According to QSGW, NaInTe<sub>2</sub> (I4/mcm, No. 140) (after r2SCAN+rVV10 structural relaxation) has a theoretical smallest direct band-gap energy E<sub>g</sub>,dir of 2.19 eV.

According to GGA-PBEsol, HgIn<sub>2</sub>Te<sub>4</sub> (I-42m, No. 121) (after r2SCAN+rVV10 structural relaxation) (remark: on the structure from r²SCAN+rVV10) has a high-frequency dielectric constant of 12.0. As measured, it has an electronic permittivity of 8.57 (defect stannite, single crystal, in the basal plane, 300 K, infrared reflectivity).